amorphous InGaZnO4 (cooled at 3 K/ps), O atom (bonded to 1 In, 1 Ga and 1 Zn; 3.20 Å from the defect) at interstitial H (charge +1; as a hydroxyl; nearest metals Ga at 2.3 Å, Ga at 2.6 Å, In at 2.8 Å, In at 3.1 Å and In at 3.1 Å) by LAK on r²SCAN geometries (remark: such values missed their lab check; a learned potential made the glass) -> quadrupole coupling C_Q of ¹⁷O 4.15 MHz